DFT results

| formula | space group | system | theory | theoretical E_gap [eV] |
|---|---|---|---|---|
| LiScAlBiO6 | R3, rhombohedral | +1.5% uniaxial deformation along [1-100] | r2SCAN | 1.72 |
| SrAuSb | Amm2, orthorhombic | - | HSE06 | 0.00 |
| ScGaAl2N4 | R3m, rhombohedral | - | HSE06 | 3.91 |
| AgBSe2 | Cc, monoclinic | 4 GPa | r2SCAN0 | 2.15 |
| AlGaSb2O8 | P2, monoclinic | +1% biaxial strain in (001), no Poisson relaxation | r2SCAN-L | 2.00 |
| MgHfPd2 | Fm-3m, cubic | +3% (111) biaxial strain | HSE06 | 0.00 |
| Y2PtIn | P4/mmm | - | HSE06 | 0.00 |
| BaSrTe2 | P4/mmm, tetragonal | - | DD-r2SCANH | 2.96 |
| TiTaWPt | P4mm, tetragonal | - | TPSS | 0.00 |
| Ba2Ta2O7 | Imma, orthorhombic | - | evGW0@r2SCAN | 4.81 |
| CaMgK2I6 | Pm | on the lattice of CaMgTl2I6 | LDA | 2.70 |
| Ag2PS4 | I-42m, tetragonal | - | WC | 0.00 |